Computed values

| Crystal | Symmetry | Case | Theory | Net spin on all the Au atoms [electrons] | Net spin on all the Ga atoms [electrons] | Net spin on all the N atoms [electrons] |
|---|---|---|---|---|---|---|
| wurtzite GaN | P63mc | Au on Ga's site, charge -1, spin 1/2, about C3v symmetry | hybrid DFT (HSE06) | 0.42 | 0.01 | 0.57 |